First-principles data

formula	symmetry	functional	result
Lu	P6₃/mmc	optB86b-vdW	spin moment of lutetium 0.00 Bohr magnetons
Lu-Co compound LuCo₃	R-3m	PBE0	spin moment of lutetium 0.32 Bohr magnetons; spin moment of cobalt 2.08 Bohr magnetons